Simulation summary

monoclinic As4 Hf1 Ni2 Pd2 Ti1 Zr1 (Pm, no. 6) | r2SCAN meta-GGA | Hf 5d projected DOS at the Fermi level (states/eV per Hf atom): 0.17 | Zr 4d projected DOS at the Fermi level (states/eV per Zr atom): 0.20 | Ti 3d projected DOS at the Fermi level (states/eV per Ti atom): 0.34 | Ni 3d projected DOS at the Fermi level (states/eV per Ni atom): 0.14 | Pd 4d projected DOS at the Fermi level (states/eV per Pd atom): 0.070 | As 4s projected DOS at the Fermi level (states/eV per As atom): 0.004
hexagonal Cu1 Mg7 (P-6m2, no. 187) | r2SCAN meta-GGA | unscreened plasma frequency: 6.29 eV | rms band velocity at the Fermi level: 9.95 ×10⁵ m/s | figure of merit ρ0λ: 12.9 ×10⁻¹⁶ Ω m² | lowest free-carrier plasma energy: 6.12 eV | maximum plasma frequency: 6.62 eV | ρλ product along the best axis: 11.9 ×10⁻¹⁶ Ω m²
trigonal Mo2 S2 Se4 W1 (P3m1, no. 156) | r2SCAN+rVV10 | energy separation between the two highest valence bands: 0.09 eV
tetragonal Al6 Cu1 Ga1 La2 (P4mm, no. 99) | r2SCAN meta-GGA | real part of the dielectric function at 633 nm: -3.3 | Im(ε) at 633 nm: 28
monoclinic Al1 Hf1 Pt3 (C2/m, no. 12) | r2SCAN meta-GGA | D(EF) with spin-orbit interaction: 0.31 per eV per atom | atomization energy per atom with SOC: 6.05 eV per atom
triclinic C14H16O5 (P-1, no. 2) | r2SCAN+rVV10 | minimum hydrogen–oxygen bond distance d_min: 0.97 Å | minimum carbon–hydrogen bond distance d_min: 1.08 Å | minimum carbon–oxygen bond distance d_min: 1.22 Å | nearest-neighbour C–C distance: 1.38 Å
triclinic C12H9ClFNO3 (P-1, no. 2) | r2SCAN+rVV10 | distance to the convex hull: 247 meV atom⁻¹ | atomisation energy per atom: 5.14 eV per atom | theoretical density: 1.74 g/cm^3
hexagonal S1 Sc5 Sn3 (P6_3/mcm, no. 193) | r2SCAN meta-GGA | interband part of Im ε(ω) at a photon energy of 3 eV: 10 | interband part of Im ε(ω) at a photon energy of 5 eV: 9.1
monoclinic C7H14BiNO2S2 (P2_1, no. 4) | r2SCAN+rVV10 | me* along [101]: 3.2 m₀ | me*[010]: 4.0 m₀ | electron m* at 2° relative to [10−1]: 11 m₀
monoclinic Mo2 Nb4 Ta3 (C2/m, no. 12) | r2SCAN meta-GGA | unscreened plasma frequency: 6.71 eV | rms band velocity at the Fermi level: 5.31 ×10⁵ m/s | figure of merit ρ0λ: 6.25 ×10⁻¹⁶ Ω m² | lowest free-carrier plasma energy: 5.88 eV | maximum plasma frequency: 7.83 eV | ρλ product along the best axis: 4.50 ×10⁻¹⁶ Ω m²
tetragonal Ag1 Al4 (I4/m, no. 87) | r2SCAN meta-GGA | CIE L*: 90 | CIELAB a*: 0.00 | CIE 1976 b* coordinate: -3 | C*ab: 3
hexagonal Cd3 P3 Y1 (P6_3/mmc, no. 194) | r2SCAN meta-GGA | density of states effective mass for electrons: 3.2 m₀ | effective conduction band density of states (300 K): 1.5e+20 cm^-3 | energy difference between the first and second conduction bands: 0.00 eV | effective hole mass: 0.45 m₀ | mdh*: 0.81 m₀ | effective density of states in the valence band at 300 K: 1.8e+19 cm^-3
orthorhombic Cr1 O4 Sr2 (Pna2_1, no. 33) | r2SCAN+U | mean atomic volume: 14.9 Å³/atom
tetragonal Am3 N11 Si6 (P4bm, no. 100) | r2SCAN meta-GGA | Bader partial charge averaged over Am sites: 1.91 e | Bader partial charge averaged over Si sites: 3.19 e | Bader partial charge averaged over N sites: -2.26 e
trigonal Au3 Sb2 (P-3m1, no. 164) | r2SCAN meta-GGA | ρ × λ (worst axis): 12.1 ×10⁻¹⁶ Ω m²
Sr5AgIn4 (P4/mmm) | r2SCAN meta-GGA | unscreened plasma frequency: 4.86 eV | rms band velocity at the Fermi level: 7.32 ×10⁵ m/s | figure of merit ρ0λ: 16.2 ×10⁻¹⁶ Ω m² | lowest free-carrier plasma energy: 4.32 eV | maximum plasma frequency: 5.10 eV | ρλ product along the best axis: 14.5 ×10⁻¹⁶ Ω m²